First-principles data

MoSi2 (space group I4/mmm), Mo on Si's site paired with one Si vacancy by r2SCAN meta-GGA (remark: not checked against measurements; a lower path may exist; uses lower magnetic states in which it wasn't relaxed) → saddle-point volume minus initial-state volume for a jump along c 3.8 Å³, harmonic TST attempt frequency (Vineyard) for hops along c 52 THz, absolute value of the imaginary vibrational frequency at the transition state for the jump along the c axis 2.9 THz
Ni2Si (space group Pnma), interstitial Ni by r2SCAN meta-GGA (remark: not checked against measurements) → saddle-point volume minus initial-state volume for a jump along b 0.6 Å³, harmonic transition state theory (hTST) attempt frequency for jumps along b 3.8 THz